RPA@PBEsol//r2SCAN+rVV10 gives AlMe3 adsorbed on hydroxylated wurtzite ZnO(0001), with 5.6 bridging OH per nm² (coverage 0.92 per nm², intact) (remark: not checked against measurements; partly dissociated, with a bond stretched by over 18%; the slab has an unscreened polarization field; counts from the monomer, though the vapour can be largely dimers; at best metastable, as a reacted form is lower in r2SCAN+rVV10; a bond of the surface opens) an Ead (negative values indicate attraction to the surface) of -1.72 eV.
RPBE-D3//r2SCAN+rVV10 gives BCl3 on clean AlN(10-10) (undissociated, 1.08 molecules/nm²) (remark: not checked against measurements; at best metastable, as a reacted form is lower in r2SCAN+rVV10) an Ead (negative values indicate attraction to the surface) of -0.59 eV.